DFT results

PBEsol predicts that Ru at the Σ3 (111)[1-10] symmetric tilt grain boundary in fcc Ir (one solute atom per 0.77 nm²) (remark: the same calculation in r2SCAN missed its lab check) has a solute segregation energy to the lowest-energy site from a substitutional site in bulk Ir (negative if bound) of -0.04 eV.